When the La-Mg-Ni-Cu compound La2Mg4NiCu [#38] is calculated with r2SCAN, the resistivity ρa at T = 300 K is 49 micro-ohm cm, the electrical resistivity along the b axis at 300 K is 30 micro-ohm cm and the ρ (I ∥ c) at 300 K is 71 micro-ohm cm.
We ran r2SCAN on the Ho-Zn compound HoZn2 [#74] and found that its resistivity ρa at T = 300 K is 24 micro-ohm cm, its electrical resistivity along the b axis at 300 K is 34 micro-ohm cm and its ρ (I ∥ c) at 300 K is 38 micro-ohm cm.
When rhodium silicide (Rh3Si4) [#62] is calculated with PBEsol, the resistivity ρa at T = 300 K is 86 micro-ohm cm, the electrical resistivity along the b axis at 300 K is 16 micro-ohm cm and the ρ (I ∥ c) at 300 K is 34 micro-ohm cm.
We ran PBEsol + spin-orbit coupling on Pd5SnP [P4/mmm] and found that its resistivity ρa at T = 300 K is 20 micro-ohm cm and its ρ (I ∥ c) at 300 K is 17 micro-ohm cm.
We ran r2SCAN on the Lu-Ni-Al compound LuNi2Al3 [#191] and found that its resistivity ρa at T = 300 K is 18 micro-ohm cm and its ρ (I ∥ c) at 300 K is 9.8 micro-ohm cm.
When FeNi3 [Pmmn] is calculated with PBEsol, the resistivity ρa at T = 300 K is 3.3 micro-ohm cm, the electrical resistivity along the b axis at 300 K is 2.5 micro-ohm cm and the ρ (I ∥ c) at 300 K is 2.5 micro-ohm cm.